Simulation summary

[DFT-PBEsol] rhombohedral Ni3Se2: near-Fermi-level density of states (DOS, window half-width ≈ 0.2 eV) = 0.407 states/eV per atom
[hybrid DFT (HSE06)] SnIn2Mg3O8 in Cm, no. 8: calculated largest eigenvalue gap in the neighborhood of the Fermi level = 3.019 eV, calculated gap between the highest occupied and lowest unoccupied levels = 3.019 eV
[DFT (r2SCAN)] IrCdRbCl6 in P312, no. 149, (11-20) slab, 13.0 Å slab: specific surface energy = 0.4 J/m2
[DFT (LDA)] MoSSe in Pnnm, no. 58, ultrathin sheet, 1 monolayer: CBM effective mass = 0.47 m₀